DFT results

HSE06 predicts that rhombohedral In₄Al₃P₅As₂ (R3m) (uniaxial strain ε = +3% along [112̄0]) has a lattice parameter c of 69.72 Å, a crystallographic density Dx of 4.109 g cm⁻³, a mean nearest-neighbour (NN) spacing of 2.455 Å, a shortest As nearest-neighbour distance of 2.444 Å, a longest As bond length in the first coordination shell of 2.642 Å and an average lateral strain of -0.760 %.